[DFT-LDA] P4S9 (P21/c), +2% uniaxial strain along [100], other dimensions held: calculated electronic band gap = 2.40 eV
[r2SCAN+D3(BJ)] Se1 Zn1 (R-3m): calculated electronic band gap = 2.22 eV [measured: Se1 Zn1 (phase not stated): band gap 2.7 eV (300 K, direct; zincblende and wurtzite not distinguished)]
[LAK] Al8 Ir1 (I4/mmm), under 5 GPa pressure: calculated electronic band gap = 0.00 eV
[CAM-B3LYP] MnGe4S5 (I4), spins alternating (001) planes: calculated electronic band gap = 3.55 eV
[DSH] Ca1 Cl1 Cs1 O6 Sr1 (R3): calculated electronic band gap = 5.36 eV
[r²SCAN] O2 Zr1 (C2/m): calculated electronic band gap = 4.93 eV [measured: O2 Zr1 (phase not stated): band gap 5.6 eV]
[r²SCAN] Au2 Cd1 S2 Se2 Si1 (Fmm2): calculated electronic band gap = 0.31 eV
[r²SCAN] Au6 Mg1 Pd1 (I4/mmm), -1.6% (001) biaxial strain: calculated electronic band gap = 0.00 eV